Calculated properties

H3PO4-mediated Si–N bond scission in the SiCN model cluster SiF3-NHSi(CH3)3 in water, plus 3 explicit H2O, etchant conc. 1 M, proceeding associatively / ωB97M-V/SMD//B3LYP-D4 (remark: this method missed its lab check; no saddle was found, so a constrained structure stands in for it) / relative electronic energy of the Si–N bond-breaking transition state TS5 (separated reactants as zero): -45.9 kJ/mol